{"formula": "Bi-doped SiGe (F-43m, 8.7×10²⁰ cm⁻³, 3.7% of Ge sites substituted)", "case": "ordered alloy, neutral dopants in a periodic supercell, undoped r2SCAN lattice parameters", "xc": "r²SCAN", "remark": "not checked against measurements", "change from spin-orbit coupling in the Fermi level's depth in the band (undoped host with as many electrons in rigid bands) [eV]": 0.000}
{"formula": "1.56 at.% Al-substituted Ge (Fd-3m, impurity density 6.8×10²⁰ cm⁻³)", "case": "periodic array of neutral dopants, at the undoped r2SCAN lattice, conduction band edge taken at L", "xc": "r²SCAN", "remark": "not checked against measurements", "change from spin-orbit coupling in the Fermi level's depth in the band (undoped host with as many holes in rigid bands) [eV]": 0.091}